Simulation summary

Be₂Sn₂P₃As in C2, Si_Sn center, substitution level 1/12 / LDA (remark: doubtful: it includes the strain energy of another functional's geometry) / substitution energy E_sub: -0.34 eV
Cd₅ZnSeTe₅ in Cm, P_Te center (site 1 of 5), substitution level 1/15 / PBEsol / substitution energy E_sub: 1.25 eV
V₃Mn₄Si in R3̄m, W_V center (8-fold site), substitution level 1/12 / PBEsol / substitution energy E_sub: 0.57 eV
TaReS₄ in P1̄, Br_S center (site 3 of 4), substitution level 1/24 / r2SCAN+D3(BJ) / substitution energy E_sub: 0.08 eV
Sr₂HfSnO₆ in P2₁/c, Sc_Hf center, substitution level 1/4 / r2SCAN+rVV10 / substitution energy E_sub: 3.09 eV
Y₄C₂Te in P2₁/m, P_Te center, substitution level 1/4 / HSE06 / substitution energy E_sub: -0.13 eV
FeIr₃ in P4/mmm, Pd_Fe center, substitution level 1/8 / PBEsol / substitution energy E_sub: 0.77 eV
HfMoAs in P31m, Sn_As center (9-fold site), substitution level 1/9 / PET-MAD-S 1.6 (machine-learned potential) / substitution energy E_sub: 1.84 eV
Cu2ZnGeTe4 in I-4, no. 82, B incorporated on the Zn sublattice, 1 out of 5 / LDA (remark: doubtful: it includes the strain energy of another functional's geometry) / substitution energy E_sub: 1.79 eV
Cu2ZnAl2 in P2/c, Mg substituting for Zn, 1 in 6 / PBEsol / substitution energy E_sub: 0.16 eV
Cu2BiInSe4 in I-42m, Sb substituting for Bi, 1 in 4 / PBEsol / substitution energy E_sub: 0.44 eV
Mo3Cu4Al4 in Cm, Au substituting for Cu (site 4 of 4), 1 in 12 / AM05 (remark: doubtful: it includes the strain energy of another functional's geometry) / substitution energy E_sub: 0.08 eV
HfZr2PtSe8 in P2/m, Te substituting for Se (next to 2 Pt and 1 Zr), 1 in 16 / WC (remark: doubtful: it includes the strain energy of another functional's geometry) / substitution energy E_sub: 0.38 eV
RuPdGaAl in Pmmm, Zn_Ga center, substitution level 1/8 / MACE-MPA-0 (machine-learned potential) / substitution energy E_sub: 0.31 eV
FePt₃ in P4/mmm, Al_Pt center (site 2 of 2), substitution level 1/24 / SevenNet-0 (machine-learned potential) / substitution energy E_sub: -2.06 eV
Si7CGe6 in R3, Ga substituting for Si (site 3 of 3), 1 in 14 / AM05 (remark: doubtful: it includes the strain energy of another functional's geometry) / substitution energy E_sub: 0.47 eV
zinc-blende gallium antimonide, Pt_Ga center, substitution level 1/16 / r2SCAN+rVV10 (remark: doubtful) / substitution energy E_sub: 0.65 eV
TaNbW2 in F-43m, Pb substituting for Nb, 1 in 8 / vdW-DF-cx (remark: doubtful: it includes the strain energy of another functional's geometry) / substitution energy E_sub: 2.90 eV
CsRb₃Zn₂Sn₂ in Pm, Ga_Zn center, substitution level 1/8 / PBEsol / substitution energy E_sub: 0.16 eV
VPd9Sn2 in P4/mmm, In substituting for Sn, 1 in 4 / MACE-MPA-0 (machine-learned potential) / substitution energy E_sub: 0.01 eV
Ca4Sn3GeN8 in R-3m, Bi substituting for Sn, 1 in 6 / PBEsol / substitution energy E_sub: 2.63 eV
Ba₂LaRuO₆ in P1̄, Co_Ru center, substitution level 1/4 / PBEsol (remark: not the ground state) / substitution energy E_sub: 1.35 eV
PdSeS in P3m1, Cl_S center, substitution level 1/9 / HSE06+D3(BJ) (remark: doubtful: it includes the strain energy of another functional's geometry) / substitution energy E_sub: 0.11 eV
Mg₃ZnO₄ in Imm2, Cd_Zn center, substitution level 1/4 / PET-MAD-S 1.6 (machine-learned potential) / substitution energy E_sub: 1.33 eV
La3Pt4 in R-3, Ca substituting for La, 1 in 12 / PET-MAD-S 1.6 (machine-learned potential) / substitution energy E_sub: 0.81 eV
stannite Cu2ZnGeSe4 in I-42m, Ta substituting for Cu, 1 in 8 / PET-MAD-S 1.6 (machine-learned potential) / substitution energy E_sub: 1.90 eV
In₃GaAs₂Sb₂ in Pmm2, Pb_In center (site 2 of 2), substitution level 1/12 / r2SCAN+SOC (remark: doubtful: it includes the strain energy of another functional's geometry) / substitution energy E_sub: 1.26 eV
Ta₃MoS₆Se₂ in Imm2, N_S center (site 2 of 3), substitution level 1/12 / HSE06+D3(BJ) / substitution energy E_sub: 1.65 eV
A15 niobium-germanium in Pm3̄n, Mn_Nb center, substitution level 1/24 / r²SCAN / substitution energy E_sub: 0.21 eV
PdAl₂ in Fm3̄m, Pt_Al center, substitution level 1/32 / r2SCAN+D3(BJ)-ATM+SOC (remark: doubtful) / substitution energy E_sub: 0.71 eV
L12 TaRh3 in Pm-3m, Sr substituting for Ta, 1 in 8 / r2SCAN+SOC (remark: doubtful) / substitution energy E_sub: 3.21 eV
BaBi₄O₆Cl₂ in I4/mmm, I_Cl center, substitution level 1/4 / r²SCAN (remark: doubtful: it includes the strain energy of another functional's geometry) / substitution energy E_sub: 0.86 eV